{"formula": "crystalline NbC deposited on a-HfO2", "xc": "DFT (r2SCAN)", "remark": "a learned potential made the glass", "Φm,vac (separated metal slab) [eV]": 3.651, "work of separation with slabs frozen at the interface geometry [J m-2]": 1.496}